According to r²SCAN with the RPA's correction, the neutral V_N defect in tetragonal Ti4TaN4 in I4/m has a N vacancy formation energy with RPA correction of 3.42 eV.

According to r²SCAN with the RPA's correction, a neutral N vacancy in Ti3AlN in Cmcm has a N vacancy formation energy with RPA correction of 4.36 eV.